Computed values

* rhombohedral CsRbK2CdAs2 (R3m, rhombohedral): DFT-HSE06 effective mass of electrons 0.27 m_0
* TiNiPt5 (P4/mmm): optB86b-vdW+SOC net spin moment 0.04 Bohr magnetons per atom
* Hf2ScCu3Al6 (C2/m): DFT-PBEsol aggregate compressional wave velocity VP 5.731 km s⁻¹, polycrystalline transverse sound velocity 3.411 km s⁻¹, θD from elastic constants 448.8 K
* Bi3SbS3Te3 (Pm), -2.4% uniaxial strain along [010], other dimensions held: r2SCAN+D3(BJ) energy difference ΔE with respect to the unstrained lattice 4.772 meV atom⁻¹, longitudinal stress in uniaxial tension (+) or compression (−) -2.156 GPa